- NpRhGa5 in P4/mmm, #123: r²SCAN+rVV10 largest atomic magnetic moment 3.46 μ_B, μ_0M_s 0.00 T, magnitude of the spin polarization at the Fermi level 0.00 %, energy advantage of parallel spin alignment over the best alternative arrangement -271 meV per magnetic atom; vs lab value: ordered moment 0.6 μB (single crystal, for Np, along [110], just below the first-order transition TN2, neutron diffraction)
- Sn2Sb2Te5 in P-3m1, #164: r²SCAN bulk modulus K 25 GPa